First-principles data

## tetragonal PtCu3 (I4/mmm)
DFT (r2SCAN) results
reflectance at a wavelength of 450 nm: 56 %
reflectance at a wavelength of 550 nm: 62 %
reflectance at a wavelength of 633 nm: 64 %
reflectance at a wavelength of 650 nm: 65 %

## hexagonal Zr10Ga3Sb3 (P-62m)
DFT (r2SCAN) results
Zr 4d projected DOS at the Fermi level (states/eV per Zr atom): 0.66
Ga 4s projected DOS at the Fermi level (states/eV per Ga atom): 0.006
Ga 4p projected DOS at the Fermi level (states/eV per Ga atom): 0.098
Sb 5s projected DOS at the Fermi level (states/eV per Sb atom): 0.005
Sb 5p projected DOS at the Fermi level (states/eV per Sb atom): 0.064

## orthorhombic Ta2NbRh3 (Pmma)
DFT (r2SCAN) results
minimum Nb–Rh interatomic distance: 2.73 Å
minimum Ta–Rh interatomic distance: 2.73 Å

## Ag2MgSnTe4 (I-42m)
r2SCAN+rVV10 shifted to the HSE06 gap results
long-wavelength refractive index: 2.98
electronic contribution to the dielectric constant: 8.87
real part of the complex refractive index at 589 nm: 3.02
birefringence in the long-wavelength limit: 0.133
birefringence value (Δn) at λ = 589 nm: 0.647
direct optical absorption onset E_onset at 1 μm⁻¹: 0.88 eV

## AgCuScSe3 (Cmcm)
r2SCAN+rVV10 results
average QTAIM atomic volume of Ag: 18.9 Å3
average QTAIM atomic volume of Cu: 12.8 Å3
average QTAIM atomic volume of Sc: 10.6 Å3
average QTAIM atomic volume of Se: 26.4 Å3

## rhombohedral K3ScCl6 (R-3)
r2SCAN+rVV10 results
ΔEf: -2.40 eV atom⁻¹

## BaCuZn2F8 (P-1)
r2SCAN+U results
volume per atom: 14.5 Å³/atom

## MnFe (C2/m)
DFT (r2SCAN) results
3d-projected electron count per Mn site in the occupied bands: 5.7
centroid of the occupied Mn 3d PDOS (EF = 0): -2.71 eV
3d-projected electron count per Fe site in the occupied bands: 6.7
centroid of the occupied Fe 3d PDOS (EF = 0): -2.77 eV

## monoclinic Ca2MgSi2 (C2/m)
DFT (r2SCAN) results
bulk resistivity times mean free path along the axis where the product is largest: 146 ×10⁻¹⁶ Ω m²

## CeBeH5 (Imm2)
DFT (r2SCAN) results
net magnetic moment μ: 0.15 μB per atom

## monoclinic Ba6BiSb2At3 (C2/m)
r2SCAN+rVV10 results
modulus of the antimony nuclear quadrupole coupling e²Qq/h: 62.6 MHz
Sb NQR frequency ν_NQR (highest line): 18.8 MHz

## Ca2Au4Ga3Bi (P-4m2)
DFT (r2SCAN) results
ΔEf: -0.52 eV atom⁻¹

## orthorhombic MnAu5 (Cmmm)
DFT (r2SCAN) results
remark: metallic, and in good metals electrons carry most of the heat
Pugh ratio (K/G): 6.05
longitudinal wave speed cL: 3.23 km s⁻¹
shear wave velocity: 1.19 km s⁻¹
average sound velocity: 1.35 km s⁻¹
Debye characteristic temperature: 156 K
lower limit of lattice thermal conductivity: 0.47 W/(m·K)

## monoclinic BaTa2S6 (C2/m)
r2SCAN+rVV10 results
Pugh ratio (K/G): 2.41
longitudinal wave speed cL: 3.71 km s⁻¹
shear wave velocity: 1.91 km s⁻¹
average sound velocity: 2.14 km s⁻¹
Debye characteristic temperature: 214 K
lower limit of lattice thermal conductivity: 0.47 W/(m·K)

## triclinic CaMn2(P2O7)2 (P1)
hybrid DFT (HSE06) results
computed Eg (direct): 3.25 eV

## orthorhombic CsTmMgS3 (Cmcm)
r2SCAN+rVV10 results
remark: 4f levels left out
E_hull: 37 meV/atom
density: 4.29 g cm⁻³

## CaNi12P6 (R-3m)
DFT (r2SCAN) results
bulk resistivity times mean free path along the axis where the product is largest: 23.0 ×10⁻¹⁶ Ω m²

## trigonal Tl3CdNp2O9 (P-3m1)
DFT (r2SCAN) results
hole effective mass in the ab plane: 1.6 m0
hole mass parallel to the c-axis: 1.8 m0

## tetragonal MnRu3Ir12 (P4/mmm)
DFT (r2SCAN) results
magnetization: 0.14 T
Fermi-level spin polarization: 4 %

## Cs3Te2OF10 (I4/mmm)
DFT (r2SCAN) results
density of states effective mass for electrons: 6.2 m0
effective density of states in the conduction band at 300 K: 3.9e+20 cm⁻³
splitting between the lowest CB and the next like-spin CB: 3.48 eV
effective mass of holes: 7.7 m0
mdh*: 7.0 m0
effective density of states in the valence band at 300 K: 4.7e+20 cm⁻³

## monoclinic NaCrGe2O6 (C2/c)
r2SCAN+U results
density of states effective mass for electrons: 2.2 m0
effective density of states in the conduction band at 300 K: 8e+19 cm⁻³
splitting between the lowest CB and the next like-spin CB: 0.00 eV
energy separation to the opposite-spin conduction band minimum: 0.50 eV
effective mass of holes: 7.0 m0
mdh*: 5.5 m0

## MnSbO4 (Pbcn)
r2SCAN+U results
average QTAIM atomic volume of Mn: 8.0 Å3
average QTAIM atomic volume of Sb: 8.9 Å3
average QTAIM atomic volume of O: 12.5 Å3

## orthorhombic Pb2BiIrO8 (Cmmm)
DFT (r2SCAN) results
ΔEf: -0.95 eV atom⁻¹

## monoclinic Ca3PbTi4O12 (Pm)
DFT (r2SCAN) results
valence-band separation Ev1 − Ev2: 0.69 eV

## tetragonal Y2Cu3Ag (P4mm)
DFT (r2SCAN) results
average QTAIM atomic volume of Y: 15.4 Å3
average QTAIM atomic volume of Cu: 19.0 Å3
average QTAIM atomic volume of Ag: 22.7 Å3

## monoclinic BaSr2MnBr8 (P2/m)
r2SCAN+U+rVV10 shifted to the HSE06 gap results
direct optical absorption onset E_onset at 1 μm⁻¹: 5.24 eV
computed optical absorption onset relative to Eg: 0.50 eV
direct optical absorption onset E_onset at 10 μm⁻¹: 5.74 eV
direct absorption coefficient at 589 nm: 0.00 per μm
maximum theoretical PV efficiency for a 0.5-micrometer-thick absorber (direct absorption only): 0.0 %

## cubic Cs3Sn4Br12 (Im-3m)
r2SCAN+rVV10 results
mean Bader charge on cesium atoms: 0.88 e
mean Bader charge on tin atoms: 1.26 e
mean Bader charge on bromine atoms: -0.64 e

## hexagonal Y3Mg3PdAu2 (P-62m)
DFT (r2SCAN) results
4d-projected electron count per Y site in the occupied bands: 2.3
centroid of the occupied Y 4d PDOS (EF = 0): -2.02 eV
4d-projected electron count per Pd site in the occupied bands: 9.6
centroid of the occupied Pd 4d PDOS (EF = 0): -3.34 eV
5d-projected electron count per Au site in the occupied bands: 9.6
centroid of the occupied Au 5d PDOS (EF = 0): -5.21 eV

## FeNi2Zn (Cmmm)
DFT (r2SCAN) results
minimum Fe–Ni interatomic distance: 2.49 Å
minimum Ni–Zn interatomic distance: 2.49 Å

## tetragonal YFe4Si6 (I-42m)
DFT (r2SCAN) results
mean Bader charge on yttrium atoms: 1.70 e
mean Bader charge on iron atoms: -0.62 e
mean Bader charge on silicon atoms: 0.13 e

## NaNi(CO3)2 (R-3)
r2SCAN+U results
principal EFG component Vzz at the Na site: -0.88 ×10²¹ V/m²
asymmetry parameter η of the Na EFG tensor: 0.00
modulus of the sodium nuclear quadrupole coupling e²Qq/h: 2.21 MHz
Na NQR frequency ν_NQR (highest line): 1.11 MHz
principal EFG component Vzz at the Ni site: 0.02 ×10²¹ V/m²
principal EFG component Vzz at the C site: 2.97 ×10²¹ V/m²

## tetragonal YCo2Al2 (I4/mmm)
DFT (r2SCAN) results
mean Bader charge on yttrium atoms: 1.72 e
mean Bader charge on cobalt atoms: -2.19 e
mean Bader charge on aluminum atoms: 1.33 e